Relaxed structures from a DFT study of HMe-amd adsorbed on Al-terminated Ni2Al3(10-11)

They can include metastable forms and reference structures, such as a clean host or a free molecule. Learned potentials proposed many of the starting structures, and made any amorphous part.

A slab (Al60C4H10N2Ni30), relaxed in rev-vdW-DF2 with the first 50 atoms held:
106
Lattice="11.7163 0 0 -5.5533 10.3166 0 0 0 25" pbc="T T F"
Al 5.361 1.13 6
Al 1.908 3.193 6
Al -1.546 5.256 6
Al 6.716 7.32 6
Al 3.262 9.383 6
Al 2.685 0.572 6.107
Al 8.154 1.882 6.054
Al -0.769 2.635 6.107
Al 4.7 3.946 6.054
Al 7.493 4.698 6.107
Al 1.246 6.009 6.054
Al 4.039 6.762 6.107
Al -2.208 8.072 6.054
Al 0.585 8.825 6.107
Al 6.055 10.136 6.054
Ni 9.837 0.777 7.418
Ni 6.383 2.841 7.418
Ni 2.929 4.904 7.418
Ni -0.524 6.967 7.418
Ni -3.978 9.031 7.418
Ni 7.162 0.221 7.528
Ni 3.708 2.284 7.528
Ni 0.254 4.348 7.528
Ni -3.2 6.411 7.528
Ni 5.063 8.474 7.528
Al 2.598 0.427 8.839
Al -0.856 2.49 8.839
Al 7.407 4.553 8.839
Al 3.953 6.617 8.839
Al 0.499 8.68 8.839
Al 5.391 1.179 8.892
Al 8.184 1.932 8.946
Al 1.937 3.243 8.892
Al 4.73 3.995 8.946
Al -1.517 5.306 8.892
Al 1.276 6.059 8.946
Al 6.746 7.369 8.892
Al -2.178 8.122 8.946
Al 3.292 9.433 8.892
Al 6.085 10.185 8.946
Ni 7.074 0.074 10.257
Ni 3.62 2.138 10.257
Ni 0.166 4.201 10.257
Ni -3.287 6.264 10.257
Ni 4.975 8.328 10.257
Ni 0.945 1.582 10.366
Ni 9.207 3.645 10.366
Ni 5.753 5.708 10.366
Ni 2.299 7.771 10.366
Ni -1.155 9.835 10.366
Al 8.104 1.799 11.648
Al 4.641 3.855 11.623
Al 1.185 5.928 11.642
Al 6.015 10.042 11.65
Al 2.594 0.442 11.713
Al -0.845 2.508 11.716
Al 7.427 4.588 11.72
Al 3.954 6.627 11.688
Al -2.26 7.979 11.661
Al 0.522 8.697 11.706
Al 5.411 1.216 11.761
Al 1.954 3.282 11.767
Al -1.49 5.35 11.778
Al 6.769 7.409 11.771
Al 3.323 9.475 11.761
Ni -1.234 9.697 13.135
Ni 0.817 1.401 13.208
Ni 6.403 2.88 13.24
Ni 9.082 3.494 13.229
Ni 5.638 5.509 13.152
Ni 2.222 7.594 13.166
Ni 9.901 0.845 13.272
Ni 2.949 4.996 13.259
Ni -0.488 7.062 13.254
Ni -3.91 9.069 13.317
Al 8.007 1.615 14.426
Al 4.494 3.643 14.374
Al 1.078 5.8 14.437
Al 4.12 6.83 14.432
Al 5.905 9.817 14.433
Al 2.731 0.672 14.453
Al 5.363 1.085 14.487
Al -0.764 2.699 14.485
Al 1.846 3.205 14.472
Al 7.401 4.593 14.482
Al -1.576 5.278 14.512
Al 6.787 7.217 14.491
Al -2.201 8.051 14.527
Al 0.645 8.868 14.465
Al 3.254 9.36 14.466
N 7.607 5.907 15.929
C -2.649 5.97 16.234
N -2.218 7.422 16.436
H 5.663 5.645 16.707
H -1.21 7.377 16.651
C 6.691 5.731 17.091
H -3.915 8.451 17.17
H 9.18 4.083 17.291
C -2.248 5.135 17.446
C -2.886 8.232 17.485
H -1.153 5.149 17.564
H -2.349 9.187 17.579
H 6.919 4.812 17.655
H 6.716 6.586 17.783
H -2.701 5.472 18.396
H -2.891 7.719 18.458

A slab (Al60C4H10N2Ni30), relaxed in rev-vdW-DF2 with the first 50 atoms held:
106
Lattice="11.7163 0 0 -5.5533 10.3166 0 0 0 25" pbc="T T F"
Al 5.361 1.13 6
Al 1.908 3.193 6
Al -1.546 5.256 6
Al 6.716 7.32 6
Al 3.262 9.383 6
Al 2.685 0.572 6.107
Al 8.154 1.882 6.054
Al -0.769 2.635 6.107
Al 4.7 3.946 6.054
Al 7.493 4.698 6.107
Al 1.246 6.009 6.054
Al 4.039 6.762 6.107
Al -2.208 8.072 6.054
Al 0.585 8.825 6.107
Al 6.055 10.136 6.054
Ni 9.837 0.777 7.418
Ni 6.383 2.841 7.418
Ni 2.929 4.904 7.418
Ni -0.524 6.967 7.418
Ni -3.978 9.031 7.418
Ni 7.162 0.221 7.528
Ni 3.708 2.284 7.528
Ni 0.254 4.348 7.528
Ni -3.2 6.411 7.528
Ni 5.063 8.474 7.528
Al 2.598 0.427 8.839
Al -0.856 2.49 8.839
Al 7.407 4.553 8.839
Al 3.953 6.617 8.839
Al 0.499 8.68 8.839
Al 5.391 1.179 8.892
Al 8.184 1.932 8.946
Al 1.937 3.243 8.892
Al 4.73 3.995 8.946
Al -1.517 5.306 8.892
Al 1.276 6.059 8.946
Al 6.746 7.369 8.892
Al -2.178 8.122 8.946
Al 3.292 9.433 8.892
Al 6.085 10.185 8.946
Ni 7.074 0.074 10.257
Ni 3.62 2.138 10.257
Ni 0.166 4.201 10.257
Ni -3.287 6.264 10.257
Ni 4.975 8.328 10.257
Ni 0.945 1.582 10.366
Ni 9.207 3.645 10.366
Ni 5.753 5.708 10.366
Ni 2.299 7.771 10.366
Ni -1.155 9.835 10.366
Al 4.662 3.867 11.647
Al -2.259 7.993 11.643
Al 6.006 10.064 11.628
Al 2.61 0.453 11.708
Al 8.086 1.768 11.682
Al -0.828 2.494 11.695
Al 7.413 4.592 11.721
Al 1.189 5.929 11.659
Al 3.958 6.624 11.711
Al 0.527 8.719 11.749
Al 5.401 1.231 11.756
Al 1.976 3.286 11.766
Al -1.5 5.355 11.77
Al 6.757 7.423 11.765
Al 3.333 9.46 11.759
Ni 9.133 3.488 13.037
Ni 9.862 0.871 13.234
Ni 0.834 1.382 13.238
Ni 2.174 7.583 13.236
Ni -3.933 9.141 13.235
Ni -1.254 9.64 13.206
Ni 6.457 2.907 13.261
Ni 2.986 4.998 13.284
Ni 5.631 5.517 13.254
Ni -0.497 7.024 13.277
Al 5.802 9.772 14.345
Al 2.786 0.664 14.448
Al 5.526 1.036 14.433
Al 4.537 3.596 14.395
Al 1.026 5.668 14.425
Al 4.109 6.94 14.443
Al -2.398 7.788 14.397
Al 3.084 9.509 14.441
Al -0.753 2.67 14.486
Al 1.907 3.166 14.456
Al 7.51 4.677 14.519
Al -1.641 5.175 14.53
Al 6.76 7.278 14.454
Al 8.158 1.909 14.629
Al 0.542 8.765 14.56
N 8.749 4.439 16.075
C 8.829 2.959 16.343
N 10.295 2.53 16.431
H 10.263 1.511 16.583
H -3.161 6.346 16.932
H -0.418 4.185 17.286
C 8.59 5.298 17.269
H 0.395 2.623 17.5
H 7.003 2.792 17.488
C -0.584 3.123 17.504
C 8.069 2.534 17.595
H 8.12 1.44 17.708
H 7.652 5.094 17.81
H -2.289 5.196 17.977
H -1.049 3.007 18.494
H 8.428 2.992 18.533

A slab (Al60C4H10N2Ni30), relaxed in rev-vdW-DF2 with the first 50 atoms held:
106
Lattice="11.7163 0 0 -5.5533 10.3166 0 0 0 25" pbc="T T F"
Al 5.361 1.13 6
Al 1.908 3.193 6
Al -1.546 5.256 6
Al 6.716 7.32 6
Al 3.262 9.383 6
Al 2.685 0.572 6.107
Al 8.154 1.882 6.054
Al -0.769 2.635 6.107
Al 4.7 3.946 6.054
Al 7.493 4.698 6.107
Al 1.246 6.009 6.054
Al 4.039 6.762 6.107
Al -2.208 8.072 6.054
Al 0.585 8.825 6.107
Al 6.055 10.136 6.054
Ni 9.837 0.777 7.418
Ni 6.383 2.841 7.418
Ni 2.929 4.904 7.418
Ni -0.524 6.967 7.418
Ni -3.978 9.031 7.418
Ni 7.162 0.221 7.528
Ni 3.708 2.284 7.528
Ni 0.254 4.348 7.528
Ni -3.2 6.411 7.528
Ni 5.063 8.474 7.528
Al 2.598 0.427 8.839
Al -0.856 2.49 8.839
Al 7.407 4.553 8.839
Al 3.953 6.617 8.839
Al 0.499 8.68 8.839
Al 5.391 1.179 8.892
Al 8.184 1.932 8.946
Al 1.937 3.243 8.892
Al 4.73 3.995 8.946
Al -1.517 5.306 8.892
Al 1.276 6.059 8.946
Al 6.746 7.369 8.892
Al -2.178 8.122 8.946
Al 3.292 9.433 8.892
Al 6.085 10.185 8.946
Ni 7.074 0.074 10.257
Ni 3.62 2.138 10.257
Ni 0.166 4.201 10.257
Ni -3.287 6.264 10.257
Ni 4.975 8.328 10.257
Ni 0.945 1.582 10.366
Ni 9.207 3.645 10.366
Ni 5.753 5.708 10.366
Ni 2.299 7.771 10.366
Ni -1.155 9.835 10.366
Al 8.097 1.793 11.622
Al 1.177 5.921 11.65
Al 2.616 0.447 11.713
Al -0.842 2.511 11.691
Al 1.964 3.291 11.741
Al 4.655 3.867 11.656
Al 7.415 4.568 11.704
Al 3.977 6.649 11.738
Al -2.262 7.987 11.668
Al 0.499 8.687 11.705
Al 6.003 10.035 11.65
Al 5.413 1.218 11.777
Al -1.511 5.351 11.782
Al 6.787 7.41 11.767
Al 3.31 9.47 11.752
Ni 0.852 1.438 13.107
Ni 9.887 0.839 13.223
Ni 9.095 3.438 13.153
Ni 2.951 4.967 13.247
Ni 2.189 7.592 13.153
Ni -1.254 9.671 13.198
Ni 6.431 2.914 13.283
Ni 5.671 5.543 13.265
Ni -0.501 7.041 13.293
Ni -3.95 9.113 13.261
Al 7.978 1.527 14.374
Al 1.858 3.183 14.44
Al 4.529 3.691 14.44
Al 7.556 4.734 14.429
Al 0.672 8.911 14.45
Al 3.389 9.28 14.444
Al 2.675 0.619 14.496
Al 5.313 1.121 14.49
Al -0.757 2.626 14.459
Al -1.472 5.158 14.492
Al 1.116 5.817 14.468
Al 3.957 6.705 14.543
Al 6.486 7.45 14.492
Al -2.325 7.923 14.489
Al 5.989 10.065 14.485
N 8.773 5.446 15.868
C -3 6.9 16.198
N 7.276 7.334 16.39
H 8.91 3.482 16.638
H -4.394 8.345 16.596
C 8.884 4.512 17.027
H 6.214 5.665 17.149
H -1.103 6.978 17.239
C -2.151 7.274 17.409
C 6.47 6.689 17.455
H -2.159 8.367 17.55
H -1.897 4.672 17.586
H 5.531 7.25 17.559
H 8.036 4.592 17.722
H 6.997 6.672 18.42
H -2.48 6.809 18.355

A slab (Al60C4H10N2Ni30), relaxed in rev-vdW-DF2 with the first 50 atoms held:
106
Lattice="11.7163 0 0 -5.5533 10.3166 0 0 0 25" pbc="T T F"
Al 5.361 1.13 6
Al 1.908 3.193 6
Al -1.546 5.256 6
Al 6.716 7.32 6
Al 3.262 9.383 6
Al 2.685 0.572 6.107
Al 8.154 1.882 6.054
Al -0.769 2.635 6.107
Al 4.7 3.946 6.054
Al 7.493 4.698 6.107
Al 1.246 6.009 6.054
Al 4.039 6.762 6.107
Al -2.208 8.072 6.054
Al 0.585 8.825 6.107
Al 6.055 10.136 6.054
Ni 9.837 0.777 7.418
Ni 6.383 2.841 7.418
Ni 2.929 4.904 7.418
Ni -0.524 6.967 7.418
Ni -3.978 9.031 7.418
Ni 7.162 0.221 7.528
Ni 3.708 2.284 7.528
Ni 0.254 4.348 7.528
Ni -3.2 6.411 7.528
Ni 5.063 8.474 7.528
Al 2.598 0.427 8.839
Al -0.856 2.49 8.839
Al 7.407 4.553 8.839
Al 3.953 6.617 8.839
Al 0.499 8.68 8.839
Al 5.391 1.179 8.892
Al 8.184 1.932 8.946
Al 1.937 3.243 8.892
Al 4.73 3.995 8.946
Al -1.517 5.306 8.892
Al 1.276 6.059 8.946
Al 6.746 7.369 8.892
Al -2.178 8.122 8.946
Al 3.292 9.433 8.892
Al 6.085 10.185 8.946
Ni 7.074 0.074 10.257
Ni 3.62 2.138 10.257
Ni 0.166 4.201 10.257
Ni -3.287 6.264 10.257
Ni 4.975 8.328 10.257
Ni 0.945 1.582 10.366
Ni 9.207 3.645 10.366
Ni 5.753 5.708 10.366
Ni 2.299 7.771 10.366
Ni -1.155 9.835 10.366
Al 8.107 1.814 11.622
Al 1.209 5.933 11.647
Al 6.003 10.058 11.641
Al -0.844 2.516 11.707
Al 4.632 3.83 11.685
Al 7.436 4.559 11.698
Al 3.96 6.657 11.726
Al -2.263 7.989 11.66
Al 0.505 8.687 11.712
Al 2.627 0.466 11.751
Al 5.434 1.208 11.752
Al 1.947 3.296 11.757
Al -1.478 5.346 11.775
Al 6.764 7.419 11.759
Al 3.302 9.486 11.769
Ni 5.679 5.548 13.039
Ni 9.883 0.892 13.235
Ni 0.848 1.389 13.206
Ni 6.405 2.933 13.238
Ni 9.097 3.443 13.241
Ni -1.284 9.643 13.232
Ni 3.011 4.97 13.27
Ni -0.468 7.06 13.285
Ni 2.175 7.581 13.259
Ni -3.953 9.083 13.271
Al 7.89 1.505 14.323
Al 5.164 1.258 14.422
Al -0.656 2.74 14.442
Al 2.095 3.09 14.432
Al 1.076 5.645 14.388
Al -2.425 7.738 14.437
Al 0.653 9.008 14.444
Al 5.864 9.853 14.392
Al 7.502 4.709 14.496
Al -1.56 5.236 14.473
Al 4.051 6.749 14.53
Al 6.627 7.236 14.494
Al 3.307 9.343 14.464
Al 2.632 0.497 14.566
Al 4.724 3.978 14.653
N 5.305 6.525 16.06
C 5.39 5.049 16.356
N 6.888 4.732 16.473
H 6.698 2.664 16.861
H 7.357 5.542 16.911
H 5.298 8.438 16.93
H 8.321 3.349 17.169
C 7.24 3.531 17.265
C 5.281 7.388 17.259
H 3.571 5 17.496
C 4.616 4.675 17.616
H 4.59 3.584 17.752
H 4.376 7.244 17.873
H 6.165 7.224 17.903
H 6.984 3.653 18.328
H 5.006 5.127 18.546

A slab (Al60C4H10N2Ni30), relaxed in rev-vdW-DF2 with the first 50 atoms held:
106
Lattice="11.7163 0 0 -5.5533 10.3166 0 0 0 25" pbc="T T F"
Al 5.361 1.13 6
Al 1.908 3.193 6
Al -1.546 5.256 6
Al 6.716 7.32 6
Al 3.262 9.383 6
Al 2.685 0.572 6.107
Al 8.154 1.882 6.054
Al -0.769 2.635 6.107
Al 4.7 3.946 6.054
Al 7.493 4.698 6.107
Al 1.246 6.009 6.054
Al 4.039 6.762 6.107
Al -2.208 8.072 6.054
Al 0.585 8.825 6.107
Al 6.055 10.136 6.054
Ni 9.837 0.777 7.418
Ni 6.383 2.841 7.418
Ni 2.929 4.904 7.418
Ni -0.524 6.967 7.418
Ni -3.978 9.031 7.418
Ni 7.162 0.221 7.528
Ni 3.708 2.284 7.528
Ni 0.254 4.348 7.528
Ni -3.2 6.411 7.528
Ni 5.063 8.474 7.528
Al 2.598 0.427 8.839
Al -0.856 2.49 8.839
Al 7.407 4.553 8.839
Al 3.953 6.617 8.839
Al 0.499 8.68 8.839
Al 5.391 1.179 8.892
Al 8.184 1.932 8.946
Al 1.937 3.243 8.892
Al 4.73 3.995 8.946
Al -1.517 5.306 8.892
Al 1.276 6.059 8.946
Al 6.746 7.369 8.892
Al -2.178 8.122 8.946
Al 3.292 9.433 8.892
Al 6.085 10.185 8.946
Ni 7.074 0.074 10.257
Ni 3.62 2.138 10.257
Ni 0.166 4.201 10.257
Ni -3.287 6.264 10.257
Ni 4.975 8.328 10.257
Ni 0.945 1.582 10.366
Ni 9.207 3.645 10.366
Ni 5.753 5.708 10.366
Ni 2.299 7.771 10.366
Ni -1.155 9.835 10.366
Al 4.649 3.867 11.642
Al 1.197 5.938 11.629
Al 6.017 10.058 11.647
Al 2.605 0.466 11.721
Al 8.097 1.803 11.659
Al -0.85 2.497 11.711
Al 7.435 4.592 11.749
Al 3.964 6.643 11.708
Al -2.276 7.958 11.682
Al 0.526 8.684 11.695
Al 5.408 1.228 11.77
Al 1.949 3.297 11.764
Al -1.476 5.333 11.76
Al 6.755 7.421 11.755
Al 3.331 9.476 11.766
Ni -1.228 9.679 13.036
Ni 9.082 3.457 13.236
Ni 2.974 5.015 13.235
Ni 5.654 5.514 13.206
Ni -0.5 7.062 13.234
Ni 2.189 7.572 13.239
Ni 9.893 0.872 13.284
Ni 0.823 1.391 13.254
Ni 6.411 2.898 13.276
Ni -3.905 9.098 13.261
Al 0.994 5.647 14.346
Al 7.934 1.542 14.426
Al -0.699 2.814 14.443
Al 4.51 3.661 14.395
Al -1.724 5.383 14.441
Al 4.141 6.855 14.448
Al 6.881 7.226 14.432
Al 5.891 9.786 14.395
Al 2.702 0.551 14.519
Al 5.267 1.049 14.529
Al 1.951 3.153 14.454
Al 0.601 8.861 14.486
Al 3.26 9.357 14.456
Al 7.449 4.639 14.559
Al -2.204 8.1 14.63
N 3.942 0.317 16.073
C -1.534 9.153 16.342
N -0.069 8.723 16.432
H -0.1 7.703 16.585
H 3.747 2.225 16.927
H 6.484 0.064 17.285
C 3.783 1.178 17.266
H 1.747 8.819 17.502
H -3.364 8.984 17.479
C 0.767 9.318 17.505
C -2.298 8.733 17.593
H -2.242 7.639 17.713
H 2.845 0.975 17.809
H 4.621 1.079 17.974
H -1.946 9.198 18.531
H 0.301 9.203 18.495
